r²SCAN+rVV10 shifted to the HSE06 gap gives tetragonal BaAl2Te4 [I4/m, #87] a calculated E_onset − E_g of 0.56 eV, an energy at which direct absorption first reaches 10 per micrometre of 3.13 eV, a direct contribution to the absorption coefficient at 589 nm of 0.00 per μm and an ideal solar cell efficiency η (thickness L = 0.5 μm, direct absorption) of 4.5 %.

r²SCAN+rVV10 shifted to the HSE06 gap gives monoclinic NaBiGeS3 [P21/m, #11] a calculated E_onset − E_g of 0.29 eV, an energy at which direct absorption first reaches 10 per micrometre of 2.06 eV, a direct contribution to the absorption coefficient at 589 nm of 11 per μm and an ideal solar cell efficiency η (thickness L = 0.5 μm, direct absorption) of 20.5 %.

r²SCAN+rVV10 shifted to the HSE06 gap predicts that orthorhombic CaIn2Se4 [Cccm, #66] has a calculated E_onset − E_g of 0.23 eV, an energy at which direct absorption first reaches 10 per micrometre of 3.12 eV, a direct contribution to the absorption coefficient at 589 nm of 0.00 per μm and an ideal solar cell efficiency η (thickness L = 0.5 μm, direct absorption) of 8.1 %.

r²SCAN shifted to the HSE06 gap gives orthorhombic CuAlTeSe [I212121, #24] a calculated E_onset − E_g of 0.08 eV, an energy at which direct absorption first reaches 10 per micrometre of 3.07 eV, a direct contribution to the absorption coefficient at 589 nm of 2.2 per μm and an ideal solar cell efficiency η (thickness L = 0.5 μm, direct absorption) of 22.7 %.

r²SCAN shifted to the HSE06 gap predicts that orthorhombic SrDy2S4 [Pnma, #62] (remark: 4f levels left out) has a calculated E_onset − E_g of 0.75 eV, an energy at which direct absorption first reaches 10 per micrometre of 4.02 eV, a direct contribution to the absorption coefficient at 589 nm of 0.00 per μm and an ideal solar cell efficiency η (thickness L = 0.5 μm, direct absorption) of 2.0 %.

r²SCAN shifted to the HSE06 gap predicts that monoclinic Na3ScAs2Se6 [C2/m, #12] has a calculated E_onset − E_g of 0.28 eV, an energy at which direct absorption first reaches 10 per micrometre of 2.37 eV, a direct contribution to the absorption coefficient at 589 nm of 0.00 per μm and an ideal solar cell efficiency η (thickness L = 0.5 μm, direct absorption) of 13.5 %.

r²SCAN+rVV10 shifted to the HSE06 gap gives rhombohedral Rb3VTeSe3 [R3m, #160] a calculated E_onset − E_g of 0.03 eV, an energy at which direct absorption first reaches 10 per micrometre of 2.28 eV, a direct contribution to the absorption coefficient at 589 nm of 1.6 per μm and an ideal solar cell efficiency η (thickness L = 0.5 μm, direct absorption) of 20.8 %.

r²SCAN shifted to the HSE06 gap gives FeAs4 [C2/c] a calculated E_onset − E_g of 0.27 eV, an energy at which direct absorption first reaches 10 per micrometre of 1.87 eV, a direct contribution to the absorption coefficient at 589 nm of 17 per μm and an ideal solar cell efficiency η (thickness L = 0.5 μm, direct absorption) of 24.8 %.

r²SCAN shifted to the HSE06 gap + spin-orbit coupling predicts that K2ZnPo2 [Ibam] has a calculated E_onset − E_g of 0.12 eV, an energy at which direct absorption first reaches 10 per micrometre of 2.26 eV, a direct contribution to the absorption coefficient at 589 nm of 6.0 per μm and an ideal solar cell efficiency η (thickness L = 0.5 μm, direct absorption) of 30.4 %.

r²SCAN shifted to the HSE06 gap predicts that monoclinic LuRuO4 [P21/c, #14] has a calculated E_onset − E_g of 0.05 eV, an energy at which direct absorption first reaches 10 per micrometre of 2.29 eV, a direct contribution to the absorption coefficient at 589 nm of 2.9 per μm and an ideal solar cell efficiency η (thickness L = 0.5 μm, direct absorption) of 23.3 %.

r²SCAN+U shifted to the HSE06 gap gives tetragonal Mg30FeNbO32 [P4/mmm, #123] a calculated E_onset − E_g of 0.04 eV, an energy at which direct absorption first reaches 10 per micrometre of 6.66 eV, a direct contribution to the absorption coefficient at 589 nm of 0.00 per μm and an ideal solar cell efficiency η (thickness L = 0.5 μm, direct absorption) of 3.2 %.

r²SCAN+rVV10 shifted to the HSE06 gap predicts that monoclinic LiUBr4 [C2/m, #12] has a calculated E_onset − E_g of 0.05 eV, an energy at which direct absorption first reaches 10 per micrometre of 5.84 eV, a direct contribution to the absorption coefficient at 589 nm of 0.00 per μm and an ideal solar cell efficiency η (thickness L = 0.5 μm, direct absorption) of 16.9 %.